Calculated properties

Li8GaGe (R-3m) by DFT (r2SCAN) => formation energy -0.26 eV per atom
FeRuF6 (iron ruthenium fluoride) (R-3) by DFT (r2SCAN) => formation energy -2.22 eV per atom
HP2O2F3 (P-1) by r²SCAN+D4 => formation energy -1.97 eV per atom
Fe3MoO6 (iron molybdenum oxide) (R-3) by r²SCAN+U => formation energy -1.75 eV per atom
Eu2HCl4 (R-3m) by DFT (r2SCAN) => formation energy -2.34 eV per atom
VOCl2 (Imm2) by r²SCAN+rVV10 => formation energy -1.99 eV per atom; vs experiment: VOCl2 (Immm): formation enthalpy = -165 kcal/mol (298 K)
MnMo2N3 (P63/mcm) by DFT (r2SCAN) => formation energy -0.47 eV per atom
Ca4Co3O9 (calcium cobalt oxide) (P1) by r²SCAN+U => formation energy -2.20 eV per atom
CuGeO3 (P4/m) by DFT (r2SCAN) => formation energy -1.34 eV per atom
Rb5Co2F12 (rubidium cobalt fluoride) (P-1) by r²SCAN+U => formation energy -2.60 eV per atom
Rb2KAlP2 (rubidium potassium aluminum phosphide) (Ibam) by r²SCAN+rVV10 => formation energy -0.63 eV per atom
Ca2YbBe3Si3 (calcium ytterbium beryllium silicide) (P-6m2) by DFT (r2SCAN) => formation energy -0.43 eV per atom
VP2O7 (P-1) by DFT-PBE => formation energy -1.95 eV per atom
Pb3WO6 (lead tungsten oxide) (R3) by r²SCAN+rVV10 => formation energy -1.73 eV per atom
B2O3 (Fdd2) by DFT (r2SCAN) => formation energy -2.49 eV per atom; vs experiment: B2O3 (phase not stated): formation enthalpy = -1273.5 kJ/mol, or -2.6398 eV/atom (298.15 K)
NiTi2Te4 (nickel titanium telluride) (C2/m) by DFT-PBE => formation energy -0.56 eV per atom